First-principles data

According to r2SCAN+rVV10, one CO2 molecule in densified amorphous SiO2 (at one cell's lowest site, centred 2.53 Å from the nearest atom of the undisturbed glass, closest contact C to O 2.66 Å, at rest) (remark: the glass is a bond-switching model) has a 7th highest harmonic normal-mode frequency of the gas species with the glass network fixed of 150 cm-1, a 8th highest harmonic normal-mode frequency of the gas species with the glass network fixed of 130 cm-1 and a 9th highest harmonic normal-mode frequency of the gas species with the glass network fixed of 60 cm-1. At the rev-vdW-DF2 level, the reaction SiH* → H* + Si* on Si-terminated HfSi(210) (axes b < c < a) (remark: not checked against measurements) shows a ΔE_rxn (species adsorbed separately) of -0.11 eV. According to HSE06 on r2SCAN geometries, a Zn atom (bonded to 5 O; 2.94 Å from the defect) at interstitial H (charge -1; as H on metal; nearest metals Ga at 1.6 Å, Zn at 3.0 Å, In at 3.0 Å, Zn at 3.1 Å and Ga at 3.2 Å) in amorphous InGaZnO4 quenched at 270 K/ps (remark: such values missed their lab check; a learned potential made the glass; usually not the lowest form at this charge; includes a lasting rearrangement of the glass) has a ⁶⁷Zn quadrupolar coupling constant C_Q of -25.7 MHz. At the r2SCAN-D4//PBE0-D3(BJ) level, the gas-phase reaction PdCl2(cod) → PdCl2 + cod (cod: 1,5-cyclooctadiene) (remark: not checked against measurements; spin-orbit coupling is treated only roughly; the program warned about an electronic state) shows a bond dissociation energy at 298 K (as an enthalpy) of 283.6 kJ mol⁻¹. According to ωB97M-V//ωB97X-D3(BJ), the gas-phase ligand exchange Pt(CH3)2(cod) + Si2H6 → PtH(CH3)(cod) + CH3SiH2SiH3 (cod: 1,5-cyclooctadiene) has an Eckart tunneling correction factor for the highest transition state at 100 °C of 1, an Eckart tunneling correction factor for the highest transition state at 200 °C of 1, an Eckart tunneling correction factor for the highest transition state at 300 °C of 1 and an Eckart tunneling correction factor for the highest transition state at 400 °C of 1. At the hybrid DFT (HSE06) level, an O vacancy near the interface of amorphous Al2O3 on amorphous InGa3Zn2O8 (4.9 Å into the amorphous InGa3Zn2O8 from interface 1, at a site bonded to 1 Ga + 1 In + 1 Zn) (remark: one site in one model; a lower structure may be missing; this method missed its lab check) shows an effective correlation energy U_eff at charge state +1 of 0.00 eV. According to ωB97M-V//PBE0-D3(BJ), the gas-phase reaction SiMe3(OiPr) → SiMe3(OH) + propene (remark: not checked against measurements) has a heat of reaction at 298 K (ΔH, negative if exothermic) of 62.6 kJ mol⁻¹, a reaction Gibbs free energy at 298 K and 1 bar of 9 kJ mol⁻¹, a reaction Gibbs free energy at 500 K and 1 bar of -31 kJ mol⁻¹ and a reaction Gibbs free energy at 700 K and 1 bar of -70 kJ mol⁻¹. According to DFT-PBEsol, t-HfO2:Y (P42/nmc) with 6.25% Y on the cation sublattice and 1.56% charge-compensating V_O on the O sublattice (clamped to the polar phase's (001) plane at +2% biaxial strain, in its own lowest orientation, one quasi-random Hf30Y2O63 cell) (remark: not checked against measurements; the tetragonal cell is distorted, and is tetragonal only on average) has a minimum pseudocubic lattice parameter of 5.073 Å, an intermediate axis length of the pseudocubic unit cell of 5.134 Å and a largest pseudocubic lattice parameter of 5.346 Å.